Calculated properties

formula	system	method	remark	highest occupied level relative to that of the polar Pca2_1 phase, aligned at the anions [eV]	ΔE_CBM vs polar Pca21 phase (anion alignment) [eV]
antipolar orthorhombic (Pbca) Hf0.75Zr0.25O2 with Ga on 6.25% of the cation sites and compensating vacancies on 1.56% of the O sites	stress-free, one quasi-random Hf23Zr7Ga2O63 cell	HSE06 on r²SCAN+rVV10 geometries	not checked against measurements	0.01	0.06
non-polar orthorhombic HfO2 (space group Pbcn) doped with 12.5 cat.% Cr and charge-balanced by oxygen vacancies on 3.12% of oxygen sites	stress-free, one quasi-random Hf28Cr4O62 cell	HSE06 on r²SCAN+rVV10 geometries	not checked against measurements	-0.22	-0.55
t-phase Hf0.5Zr0.5O2 (space group P42/nmc) with 9.38 cation% Sc and 9.38 cation% V	stress-free, one quasi-random Hf13Zr13Sc3V3O64 cell	HSE06 on r²SCAN+rVV10 geometries	not checked against measurements	-0.09	0.53